Calculations on the Ga_Al–Si_Al complex in θ-Al2O3 in C2/m (charge 0, spin 1/2, on the Al site with 4 O at a mean 1.77 Å and the Al site with 4 O at a mean 1.77 Å, about C1 symmetry, nucleus: O with 1 Si at 1.68 Å and 2 Al at 1.90 to 1.95 Å, 1.68 Å from the atom with the most spin) with PBEsol on HSE06 geometries (remark: this charge is never the stable one) yield an isotropic ¹⁷O hyperfine coupling a of -88.9 MHz, an axial ¹⁷O hyperfine coupling b (A∥ = a + 2b) of -6.24 MHz and a net spin on the atom (in its Voronoi cell) of 0.056 electrons.
With PBEsol on HSE06 geometries, we obtain for Mg on Zr's site next to interstitial H in monoclinic ZrO2 in P21/c (charge 0, spin 1/2, about C1 symmetry, nucleus: O with 1 Mg at 2.12 Å and 3 Zr at 2.15 to 2.26 Å, 2.61 Å from the atom with the most spin) (remark: this charge is never the stable one) an isotropic ¹⁷O hyperfine coupling a of -3.18 MHz, an axial ¹⁷O hyperfine coupling b (A∥ = a + 2b) of -6.63 MHz and a net spin on the atom (in its Voronoi cell) of 0.041 electrons.
Calculations on the Ti_Hf defect in ferroelectric orthorhombic HfO2 (charge +2, spin 1, about C1 symmetry, nucleus: O with 3 Hf at 2.02 to 2.22 Å, 2.66 Å from the atom with the most spin) with DD-PBE0 on HSE06 geometries (remark: a lower, rearranged state exists; the electron may be partly the host's own) yield an isotropic ¹⁷O hyperfine coupling a of -4.60 MHz, an axial ¹⁷O hyperfine coupling b (A∥ = a + 2b) of -5.02 MHz, a quadrupole coupling eQVzz/h of ¹⁷O of 1.99 MHz and a net spin on the atom (in its Voronoi cell) of 0.063 electrons.
With HSE06 hybrid DFT, we obtain for a vanadium substitutional on Ti in anatase (TiO2) (charge +2, spin 1/2, about C1 symmetry, nucleus: O with 3 Ti at 1.91 to 2.00 Å, 2.72 Å from the atom with the most spin, mean of 2 alike) (remark: a lower, rearranged state exists) an isotropic ¹⁷O hyperfine coupling a of -8.58 MHz, an axial ¹⁷O hyperfine coupling b (A∥ = a + 2b) of -6.27 MHz, a net spin on the atom (in its Voronoi cell) of 0.035 electrons, a net s spin on the atom (in its PAW sphere) of 0.001 electrons and a net p spin on the atom (in its PAW sphere) of 0.032 electrons.